First-principles data

According to r2SCAN, Ti2PdIn (P4/mmm, #123) has an unscreened free-carrier plasma energy ħω_p of 3.57 eV, a minimum unscreened ħω_p over polarizations of 2.60 eV, an energy of the lowest plasmon mode of 12.44 eV, a percentage of solar radiation absorbed by an opaque slab of 45 %, a visible light transmittance of a 10 nm film of 24 % and a spectral width of the hyperbolic regime of 0.00 eV. According to r2SCAN, CaRhPt2B (P4/mmm, #123) has an unscreened free-carrier plasma energy ħω_p of 2.16 eV, a minimum unscreened ħω_p over polarizations of 1.79 eV, an energy of the lowest plasmon mode of 13.72 eV, a percentage of solar radiation absorbed by an opaque slab of 42 %, a visible light transmittance of a 10 nm film of 15 % and a spectral width of the hyperbolic regime of 0.00 eV. According to r2SCAN, HfSn (P213, #198) has an unscreened free-carrier plasma energy ħω_p of 3.31 eV, an energy of the lowest plasmon mode of 16.04 eV, a percentage of solar radiation absorbed by an opaque slab of 46 %, a visible light transmittance of a 10 nm film of 31 % and a mean imaginary part of the interband dielectric function from 800 to 2500 nm of 40. At the r2SCAN level, La3Ag4Ga4 (Immm) shows an unscreened free-carrier plasma energy ħω_p of 3.74 eV, a minimum unscreened ħω_p over polarizations of 2.93 eV, an energy of the lowest plasmon mode of 11.84 eV, a −ε_1/ε_2 at 633 nm of 0.15, a percentage of solar radiation absorbed by an opaque slab of 41 % and a visible light transmittance of a 10 nm film of 35 %. At the r2SCAN level, Ca2PdH6 (I4/mmm, #139) shows an unscreened free-carrier plasma energy ħω_p of 4.55 eV, a minimum unscreened ħω_p over polarizations of 0.73 eV, an energy of the lowest plasmon mode of 2.77 eV, an energy width of the transparent range above the plasmon of 0.43 eV, a −ε_1/ε_2 at 633 nm of 1.4 and a percentage of solar radiation absorbed by an opaque slab of 43 %. At the r2SCAN level, ZrPt5P (P4/mmm) shows an unscreened free-carrier plasma energy ħω_p of 3.24 eV, a minimum unscreened ħω_p over polarizations of 2.92 eV, an energy of the lowest plasmon mode of 21.85 eV, a percentage of solar radiation absorbed by an opaque slab of 45 %, a visible light transmittance of a 10 nm film of 16 % and a spectral width of the hyperbolic regime of 0.00 eV. At the r2SCAN level, Cu2Zn3 (Fdd2, #43) shows an unscreened free-carrier plasma energy ħω_p of 6.65 eV, a minimum unscreened ħω_p over polarizations of 6.11 eV, an energy of the lowest plasmon mode of 13.01 eV, a −ε_1/ε_2 at 633 nm of 0.40, a percentage of solar radiation absorbed by an opaque slab of 27 % and a visible light transmittance of a 10 nm film of 14 %. At the r2SCAN level, MgMnCu4In2 (P4/mmm, #123) shows an unscreened free-carrier plasma energy ħω_p of 6.45 eV, a minimum unscreened ħω_p over polarizations of 5.98 eV, an energy of the lowest plasmon mode of 12.72 eV, a −ε_1/ε_2 at 633 nm of 0.13, a percentage of solar radiation absorbed by an opaque slab of 35 % and a visible light transmittance of a 10 nm film of 24 %. According to r2SCAN, Ni4ZnN (C2/c, #15) has an unscreened free-carrier plasma energy ħω_p of 2.97 eV, a minimum unscreened ħω_p over polarizations of 2.50 eV, a −ε_1/ε_2 at 633 nm of 0.09, a percentage of solar radiation absorbed by an opaque slab of 44 %, a visible light transmittance of a 10 nm film of 26 % and a spectral width of the hyperbolic regime of 0.00 eV. According to r2SCAN, TiNbCu2Ge4 (P4mm, #99) has an unscreened free-carrier plasma energy ħω_p of 2.99 eV, a minimum unscreened ħω_p over polarizations of 1.72 eV, an energy of the lowest plasmon mode of 18.42 eV, a percentage of solar radiation absorbed by an opaque slab of 44 %, a visible light transmittance of a 10 nm film of 17 % and a spectral width of the hyperbolic regime of 0.00 eV. According to r2SCAN, YIr2Ga2 (I4/mmm) has an unscreened free-carrier plasma energy ħω_p of 5.56 eV, a minimum unscreened ħω_p over polarizations of 5.31 eV, an energy of the lowest plasmon mode of 14.83 eV, a −ε_1/ε_2 at 633 nm of 0.09, a percentage of solar radiation absorbed by an opaque slab of 38 % and a visible light transmittance of a 10 nm film of 23 %. At the r2SCAN level, Pt9Al2Sn (P4/mmm, #123) shows an unscreened free-carrier plasma energy ħω_p of 2.91 eV, a minimum unscreened ħω_p over polarizations of 2.15 eV, an energy of the lowest plasmon mode of 23.42 eV, a percentage of solar radiation absorbed by an opaque slab of 40 %, a visible light transmittance of a 10 nm film of 10 % and a spectral width of the hyperbolic regime of 0.00 eV.